Calculated properties

amorphous phase of In-Ga-Zn-O with 1:2:1 cation stoichiometry, O atom (neighbours Zn at 1.94 Å (which has 4 O), Ga at 1.99 Å (4 O), In at 2.10 Å (4 O), Zn at 2.11 Å (5 O); 2.41 Å from the defect) at an O vacancy (charge +2; the missing O was bonded to 1 In, 1 Ga and 1 Zn; nearest metals Zn at 2.5 Å, In at 2.8 Å, Ga at 2.9 Å, Ga at 3.2 Å and Zn at 3.3 Å), broadening of 1 eV, energy axis shifted so the ZnO peak matches experiment; r2SCAN with half a core hole (remark: such values missed their lab check; a learned potential made the glass); onset of the O K-edge absorption (where the cross-section reaches 0.25 Mb): 531.86 eV; centroid of the O K-edge absorption (over 528 to 548 eV): 538.94 eV; peak energy of the O K-edge absorption (1st of 2 peaks): 535.4 eV; peak energy of the O K-edge absorption (2nd of 2 peaks): 542.6 eV
amorphous Ga-Zn oxide (Ga:Zn = 1:1), O atom (neighbours Ga at 1.80 Å (which has 4 O), Zn at 1.91 Å (4 O), Zn at 1.95 Å (5 O)), defect-free, quenched sample 6, 1 eV broadening, energy scale calibrated to ZnO's measured peak; r2SCAN with half a core hole (remark: such values missed their lab check; a learned potential made the glass); onset of the O K-edge absorption (where the cross-section reaches 0.25 Mb): 532.14 eV; centroid of the O K-edge absorption (over 528 to 548 eV): 539.11 eV; peak energy of the O K-edge absorption (1st of 3 peaks): 535.1 eV; peak energy of the O K-edge absorption (2nd of 3 peaks): 541.1 eV; peak energy of the O K-edge absorption (3rd of 3 peaks): 545.6 eV